formula & system & functional & remark & result \\
\hline
reaction MoHCp2* → MoH(Cp)* + (Cp)* on Mo(110) & - & rev-vdW-DF2 & this method missed its lab check; the saddle has no imaginary mode on a rigid slab & activation energy from the adsorbed reactant 0.30 eV \\
reaction SiH2OC(CH3)(CHC(CH3)(O))* → SiHOC(CH3)(CHC(CH3)(O))* + H* on Sc/Si-terminated ScSi(010) (axes c < a < b) & - & RPBE//rev-vdW-DF2 & the program warned about an electronic state; the barrier may be too low, as DFT didn't follow the whole path & activation energy from the adsorbed reactant 0.49 eV \\
CCHCHCHCHC* → 2 CHCHC* on Ru(10-15) & - & r2SCAN+rVV10//rev-vdW-DF2 & the same calculation in rev-vdW-DF2 missed its lab check & activation energy from the adsorbed reactant 0.71 eV \\
the reaction CH2NCHC(CH2)O* → CH2C(O)CHNCH* + H* on Cu(111) & - & optB88-vdW//rev-vdW-DF2 & the same calculation in rev-vdW-DF2 missed its lab check & activation energy from the adsorbed reactant 1.38 eV \\
dissociation of adsorbed SiBr4 into SiBr3* and Br* on Si-terminated C54 TiSi2(111) & - & RPBE//rev-vdW-DF2 & the reactant is unbound in this method, so this means little & activation energy from the adsorbed reactant 0.62 eV \\
Ni(CH2CHCH2)(CH2CCH2)(ads) → Ni(CH2CHCH2)(ads) + CH2CCH2(ads) on δ-Ni2Si(100) with Ni termination, axes b < a < c & - & r2SCAN+rVV10//rev-vdW-DF2 & the same calculation in rev-vdW-DF2 missed its lab check & activation energy from the adsorbed reactant 0.42 eV \\
decomposition of adsorbed SiH2Cl2 to adsorbed SiHCl2 and adsorbed H on silicon-terminated CoSi2(111) with 16.1 preadsorbed silicon atoms per square nanometer & 1.12 nm² surface supercell & optB88-vdW//rev-vdW-DF2 & the same calculation in rev-vdW-DF2 missed its lab check on clean surfaces' barriers & activation energy from the adsorbed reactant 0.69 eV; reverse barrier height, E_b,rev, from products at infinite separation on the surface 1.50 eV; transition-state energy relative to the gas-phase reactant 0.28 eV \\
the reaction CF3C(O)CC(CF3)O* → CC(CF3)O* + CF3CO* on Rh(111) & - & r2SCAN+rVV10//rev-vdW-DF2 & the same calculation in rev-vdW-DF2 missed its lab check; the slab's lower magnetic state isn't used & activation energy from the adsorbed reactant 0.61 eV \\
reaction Pt(CH3)3(Cp)* → Pt(CH3)2(Cp)* + CH3* on Si-terminated PtSi(011) (axes b < a < c) & - & RPBE//rev-vdW-DF2 & the reactant is unbound in this method, so this means little & activation energy from the adsorbed reactant 0.52 eV \\
dissociation AlH(Me-amd)* → AlH* + Me-amd* on the Al/Ni-terminated NiAl(110) surface & Me-amd: N,N'-dimethylacetamidinate & rev-vdW-DF2 & this method missed its lab check; the saddle has no imaginary mode on a rigid slab & activation energy from the adsorbed reactant 1.37 eV \\
CH3CO* dissociation to CH2CO* + H* at the (111) surface of iridium & - & rev-vdW-DF2 & this method missed its lab check & activation energy from the adsorbed reactant 0.95 eV \\
the reaction MoO(NH2)* → MoO(NH)* + H* on Mo/N-terminated β-Mo2N(001) & - & RPBE//rev-vdW-DF2 & the program warned about an electronic state & activation energy from the adsorbed reactant 1.17 eV \\
reaction Zn(N(CH3)2)(C2H5)* → Zn(N(CH3)2)* + C2H5* on W(110) & - & r2SCAN+rVV10//rev-vdW-DF2 & the same calculation in rev-vdW-DF2 missed its lab check & activation energy from the adsorbed reactant 0.34 eV; transition-state energy relative to the gas-phase reactant -2.87 eV \\
the reaction Al(CH2CHCH2)(C2H5)2* → Al(C2H5)2* + CH2CHCH2* on Al/Co-terminated CoAl(110) & - & optB88-vdW//rev-vdW-DF2 & the same calculation in rev-vdW-DF2 missed its lab check; a bond is so stretched that an adsorbate may be little more than its pieces; the saddle has no imaginary mode on a rigid slab & activation energy from the adsorbed reactant 0.19 eV \\
reaction MoH2Cp2* → MoH2(Cp)* + (Cp)* on Si-terminated tetragonal MoSi2(112) & - & RPBE//rev-vdW-DF2 & DFT didn't follow the whole path & activation energy from the adsorbed reactant 1.19 eV; transition-state energy relative to the gas-phase reactant 1.09 eV \\
reaction CH3NH2* → CH3NH* + H* on Si-terminated ZrSi2(021) (axes c < a < b) & - & r2SCAN+rVV10//rev-vdW-DF2 & the same calculation in rev-vdW-DF2 missed its lab check & activation energy from the adsorbed reactant 0.70 eV; transition-state energy relative to the gas-phase reactant -0.43 eV \\
dissociation of adsorbed Hf(NH)Br into adsorbed Hf(NH) and Br on the Hf/N-terminated HfN(100) surface & - & rev-vdW-DF2 & this method missed its lab check; the program warned about an electronic state & activation energy from the adsorbed reactant 0.84 eV \\
the reaction CpH* → (Cp)* + H* on Si-terminated Mo3Si(110) & - & optB88-vdW//rev-vdW-DF2 & the same calculation in rev-vdW-DF2 missed its lab check & activation energy from the adsorbed reactant 0.73 eV; transition-state energy relative to the gas-phase reactant -0.50 eV \\
dissociation of adsorbed CH2OH into adsorbed CHOH and H on the Al/Ir-terminated IrAl(110) surface & - & RPBE//rev-vdW-DF2 & - & activation energy from the adsorbed reactant 0.68 eV \\
the reaction SiI2OCH3* → SiIOCH3* + I* on Si-terminated NbSi2(10-12) & - & optB88-vdW//rev-vdW-DF2 & the same calculation in rev-vdW-DF2 missed its lab check & activation energy from the adsorbed reactant 0.13 eV \\
reaction SiCl* → Cl* + Si* on Ni/Si-terminated NiSi(010) (axes b < a < c) & - & rev-vdW-DF2 & this method missed its lab check; the saddle is mainly another motion than the bond's breaking & activation energy from the adsorbed reactant 0.48 eV \\
reaction Al(CH3CH(CH2)CH3)(N(CH3)2)* → Al(N(CH3)2)* + CH3CH(CH2)CH3* on Al/Sc-terminated Al3Sc(111) & - & RPBE//rev-vdW-DF2 & the barrier may be too low, as DFT didn't follow the whole path & activation energy from the adsorbed reactant 1.45 eV \\
surface reaction SiCl3N(C(CH3)(NCH(CH3)2))(CH(CH3)2)(ads) → SiCl2N(C(CH3)(NCH(CH3)2))(CH(CH3)2)(ads) + Cl(ads) on NiSi2(111) (Si termination) & - & r2SCAN+rVV10//rev-vdW-DF2 & the same calculation in rev-vdW-DF2 missed its lab check; a lower, chelated state may have been missed; the saddle is mainly another motion than the bond's breaking & activation energy from the adsorbed reactant 0.72 eV \\
the reaction CH3NH2* → CH3NH* + H* on Si-terminated TiSi(210) (axes b < c < a) & - & RPBE//rev-vdW-DF2 & - & activation energy from the adsorbed reactant 1.29 eV; transition-state energy relative to the gas-phase reactant 0.50 eV \\
dissociation of adsorbed SiH3F into adsorbed SiH2F and H on the Co/Si-terminated CoSi(100) surface & - & rev-vdW-DF2 & this method missed its lab check; it probably has a faster way to split & activation energy from the adsorbed reactant 0.16 eV; transition-state energy relative to the gas-phase reactant -1.00 eV \\